Simulation summary

| Crystal | Symmetry | System | Theory | Remark | Result |
|---|---|---|---|---|---|
| BaPbAl₄S₈ | #89 | (100)-plane biaxial strain: -3% | DFT (r2SCAN) | - | total energy per atom referenced to zero strain 13.82 meV/atom; mean in-plane stress (negative in compression) -3.077 GPa |
| Rb2CuCl3 | I4/mmm | - | DFT (LDA) | - | conduction-band effective mass 0.43 m_e |
| LiBi₄Nb₃O₁₄ | #15 | [001], [010] shear strain component = +1.5% | hybrid DFT (HSE06) | - | mean NN distance 1.975 angstrom; minimum first-shell distance around Nb 1.852 angstrom; longest center-to-vertex distance in the Nb coordination polyhedron 2.219 angstrom |
| HfRuGe | P-6m2 | - | PET-OMAD-S (machine-learned potential) | - | formation energy from the elements -0.6 eV/atom |
| Sr₂SnIrO₆ | #12 | - | r2SCAN+D3(BJ) | - | near-Fermi-level density of states (DOS, window half-width ≈ 0.2 eV) 0.291 states/eV per atom; spin polarization near EF -85.92 %; largest on-site spin moment 0.525 μ_B |
| MnAuF6 | R-3 | - | TM | doubtful: it includes the strain energy of another functional's geometry | formation energy from the elements -1.8 eV/atom |
| Mn4Pd8MgZnBi2 | C2/m | - | hybrid DFT (HSE06) | - | cell volume per atom 17 Å3/atom |
| Si₃Ge₇ | #119 | +2.4% [100] uniaxial strain, lateral dimensions fixed | DFT (r2SCAN) | - | total energy per atom referenced to zero strain 6.025 meV/atom; uniaxial normal stress (compression negative) 3.819 GPa |
| C15 ScIr2 | Fd-3m | on the lattice of UIr2 | DFT (r2SCAN) | - | near-Fermi-level density of states (DOS, window half-width ≈ 0.2 eV) 0.736 states/eV per atom; polycrystalline shear modulus in the Voigt-Reuss-Hill approximation 82.43 GPa; Young's modulus (Voigt–Reuss–Hill average) 213.2 GPa; c11 254.2 GPa; c12 130.9 GPa; c44 100.1 GPa |
| VFeNi₂ | #123 | +1% biaxial strain parallel to (001), zero out-of-plane strain | rev-vdW-DF2 | doubtful | near-Fermi-level density of states (DOS, window half-width ≈ 0.2 eV) 0.831 states/eV per atom; avg. Fermi velocity vF 1.834 10⁵ m/s; spin polarization near EF -87.43 %; largest on-site spin moment 1.509 μ_B |
| BaZrSe₃ (barium zirconium selenide) | #140 | - | hybrid DFT (HSE06) | - | cell volume per atom 28 Å3/atom |
| Ba5V5O14 | P-3m1 | at 8 GPa | SCAN+rVV10 | - | total magnetic moment per atom 0.3 Bohr magnetons per atom |